{"formula": "cubic Rh (rhodium)", "sg": "Fm-3m", "case": "interstitial O paired with Al substituting for Rh, 108-site supercell, 4.18 Å apart, sharing 1 host neighbour, O beside 4 Rh", "xc": "r²SCAN", "shortest O-Rh interatomic distance [angstrom]": 1.91}